DFT results

Calculations on YAgTe2 (space group P3m1) with DFT-HSE06 yield a computed bandgap energy of 1.72 eV.
With DFT-HSE06, we obtain for Ba4NbAs4 (space group P42/nmc) a computed bandgap energy of 0.00 eV.
With DFT-HSE06, we obtain for Rb3Ho3HfS8 (space group R-3m) (remark: 4f levels left out) a computed bandgap energy of 2.85 eV.
Calculations on IrP2 (space group P21/c) with DFT-HSE06 yield a computed bandgap energy of 1.17 eV. Experimentally, IrP2 (P21/c) has an optical gap of 1.1 eV (298 K).